Calculated properties

compound  system  functional  remark  gallium-69 hyperfine parameter along the principal axis of weakest coupling [MHz]  middle principal value of A(⁶⁹Ga) by magnitude [MHz]  ⁶⁹Ga A-tensor eigenvalue of largest magnitude [MHz]
beta-Ga2O3  Li incorporated on the Ga sublattice neighboring a vacant O site (Li_Ga–Va_O), charge +1, spin 1/2, on the Ga site with 4 O at a mean 1.84 Å and the O site with 3 Ga at a mean 1.91 Å, about C1 symmetry, nucleus: Ga with 4 O at 1.83 to 1.86 Å, 3.32 Å from the atom with the most spin  hybrid DFT (HSE06)  the isotropic part lacks core polarization  -14.9  -16.3  -16.5
GaN  Mn incorporated on the Ga sublattice neighboring a N interstitial (Mn_Ga–N_i), charge +1, spin 2, about Cs symmetry, nucleus: Ga with 4 N at 1.93 to 1.96 Å, 3.22 Å from the atom with the most spin, mean of 2 alike  hybrid DFT (HSE06)  a state with opposed spins is lower; not HSE06's ground state; the isotropic part lacks core polarization  15.0  15.7  18.7